First-principles data

Compound	Symmetry	System	Functional	Result	observed
Nb2BeB2	Cmcm, orthorhombic	-	r²SCAN	density ρ 6.76 g/cm3; energy relative to competing phases 59 meV atom⁻¹; E_coh per atom 6.52 eV atom⁻¹; Fermi-level density of states 0.17 per eV per atom	-
Tl2CaO2	P-3m1	-	r2SCAN, averaged at 300 K	average effective mass of holes 1.74 m0	-
Pb2PoSe	R-3m, rhombohedral	-	r2SCAN, of the electrons alone, at long wavelengths	birefringence δ 0.129; refr. index 4.958	-
TlLaS4	P4/n, tetragonal	temperature: 300	Boltzmann equation in PET-MAD, on a structure that the potential relaxed and DFT didn't	isotropic average of the lattice thermal conductivity κ_l at room temperature from MLP-based BTE calculations 1.06 W/m-K; highest principal lattice thermal conductivity at room temperature from the Peierls–Boltzmann equation with a machine-learned force field 1.26 W/m-K; lattice thermal conductivity along the least conductive direction at room temperature (BTE, machine-learned potential) 0.67 W/m-K; κ_ph anisotropy ratio (max/min, 300 K, MLFF + BTE) 1.87; MLIP-BTE average κ_lat at room temperature with no isotope scattering 1.07 W/m-K; average fractional linewidth Γ/ω at room temperature from the phonon BTE with an ML potential 4.0 %	-
CuZn2GaTe4	I-4, tetragonal	-	HSE06	formation energy per atom -0.52 eV atom⁻¹	-
KNa2AgBr4	I-4m2	element: Ag	r2SCAN+rVV10, harmonic	1D u_rms(Ag) at 298 K (r2SCAN) 0.226 Å	-
K3V5O14	P31m, trigonal	-	r2SCAN+rVV10	total magnetic moment per atom 0.00 μB/atom	-
HfNiBi	F-43m, cubic	-	LDA	total magnetic moment per atom 0.00 μB/atom	-
LiGaO2	I41/amd	-	HSE06	computed band-gap energy 5.30 eV	LiGaO2 (orthorhombic, Pna21): band gap = 5.6 eV
SD-Li2PO2N	-	-	r2SCAN, for one domain at 0 K	absolute c-axis piezoelectric strain coefficient d_33 5.0 pC/N	-
NaMgPdH6	F-43m, cubic	-	isotropic Eliashberg theory in PBEsol	isotropic Eliashberg T_c 82.2 K	-
LaAlSi2	P-3m1	-	r²SCAN	formation energy per atom -0.56 eV atom⁻¹	-
Cd2NbS2	R3m	-	r2SCAN+rVV10	energy width of the hyperbolic regime 0.14 eV; chroma 3; lightness L* 69; color coordinate a* -2; CIE 1976 colour parameter b* 3; plasma energy (minimum over polarisation directions) 3.79 eV	-
ReAlSi	C2/m	-	r²SCAN	volume 13.4 Å³/atom	-
CsCl-type LiPd	-	-	GGA-PBEsol	smallest principal value of the phonon-limited resistivity tensor at room temperature 3.40 μΩ-cm; resistivity anisotropy ρ_max/ρ_min 1.00; electron-phonon resistivity at 77 K in the Ziman approximation 0.60 μΩ-cm; relative temperature coefficient of the electron-phonon resistivity, d(ln ρ)/dT, at room temperature 0.37 % per K; electron momentum relaxation time at room temperature (Drude model) 28.1 fs; unscreened plasma energy ħω_p calculated with the PBEsol functional 7.15 eV	-
Si2OI2	C2/m, monoclinic	-	r2SCAN+D4	density ρ 3.62 g/cm3; energy relative to competing phases 176 meV atom⁻¹	-
β-AuSe	-	-	rev-vdW-DF2	density ρ 9.80 g/cm3; energy relative to competing phases -29 meV atom⁻¹; Fermi-level density of states 0.12 per eV per atom	-
(BrCl)2(BrF3)	P1, triclinic	-	r2SCAN+rVV10	volume 22.9 Å³/atom	-
Hg5O2	P-1, triclinic	-	rev-vdW-DF2	density ρ 12.00 g/cm3; Fermi-level density of states 0.13 per eV per atom	-
ZrReSi	P-62m, hexagonal	-	r²SCAN	volume 16.0 Å³/atom	-
CsPd5AuI2	P4/mmm	-	r²SCAN	density ρ 8.71 g/cm3; energy relative to competing phases 206 meV atom⁻¹; E_coh per atom 3.28 eV atom⁻¹; Fermi-level density of states 0.89 per eV per atom	-
Sc2Se3	R-3m, rhombohedral	-	r²SCAN	density ρ 4.34 g/cm3; energy relative to competing phases 66 meV atom⁻¹; E_coh per atom 5.03 eV atom⁻¹	Sc2Se3 (Fddd): cohesive energy = 4.91 eV per atom (heats of formation); Sc2Se3 (Sc2S3 type, orthorhombic, Fddd): density = 4.55 g/cm³ (298 K)
ScAlSb2O6	R3, rhombohedral	-	the Bethe-Salpeter equation (on r2SCAN's bands)	E_b^BSE (lowest singlet exciton) 0.742 eV; splitting between the lowest singlet and the lowest bright exciton 0.000 meV; energy of the first non-dark singlet exciton relative to the lowest singlet 0.000 meV; total oscillator strength per unit volume of the lowest-energy bright exciton 4.65 per nm³; lowest bright exciton oscillator strength for optimally polarised light 7.0 per nm³; singlet–triplet energy gap ΔE_ST 585.1 meV	-
AlC2N3	Ama2, orthorhombic	-	rev-vdW-DF2	volume 11.6 Å³/atom	-